{"formula": "freestanding Hf0.5Zr0.5O2 membrane with (101) faces and 6 cation layers, derived from the tetragonal P42/nmc polymorph", "case": "indexed on a 3.6 × 3.6 × 5.2 Å cell, Hf and Zr in alternate planes, bare, doped with 1 La for Hf and 1 F for O per 45 Å² cell, dopants in the second cation layer", "xc": "PBEsol on r²SCAN+rVV10 geometries", "remark": "not checked against measurements; includes a move of the F to the surface", "lanthanum dissolution energy (hexagonal La2O3 + HF in, monoclinic HfO2 + H2O out) [eV per La]": -1.092, "vacuum-level step change ΔΔE_vac (doped minus undoped, dopant side minus opposite side) [eV]": -0.15}
{"formula": "vacuum-separated ZrO2 (010) slab containing 6 cation planes and constructed from the non-centrosymmetric orthorhombic structure (space group Pca2_1)", "case": "polarization axis c, 2×1 in-plane supercell, no surface passivation, 2 Zr replaced by La plus 1 O vacancy per 54 Å², substitution in the cation layer nearest the surface", "xc": "r²SCAN on r²SCAN+rVV10 geometries", "remark": "not checked against measurements; includes a lasting rearrangement of the host", "La solution energy with hexagonal La2O3 as reactant and monoclinic ZrO2 as product [eV per La]": -0.567, "vacuum-level step change ΔΔE_vac (doped minus undoped, dopant side minus opposite side) [eV]": -2.06}
{"formula": "free-standing (-111) slab of monoclinic (P21/c) HfO2 with 6 cation layers", "case": "unpassivated slab, 2×1 in-plane supercell, 2 La in place of Hf and 1 missing O per 87 Å², dopants in the second cation plane", "xc": "r²SCAN on r²SCAN+rVV10 geometries", "remark": "not checked against measurements", "La solution energy with hexagonal La2O3 as reactant and monoclinic HfO2 as product [eV per La]": 1.105, "vacuum-level step change ΔΔE_vac (doped minus undoped, dopant side minus opposite side) [eV]": -0.18}